1. hydroxylated α-cristobalite SiO2(101) (single silanols, 4.9 OH/nm²), band of the O-H stretch of OH bonded to Sn (3 modes per cell) at the reacting site before the step Sn-O-H* + HfCl4 → Sn-O-HfCl3* + HCl (earlier: SnCl4 binds at O-H and loses Cl as HCl, then H2O replaces the grafted group's Cl with OH, releasing HCl (three times)), slab model with a cell area of 1.6 nm²: PBEsol (remark: such values missed their lab check in r2SCAN+rVV10) harmonic wavenumber (intensity-weighted mean) 3677 cm-1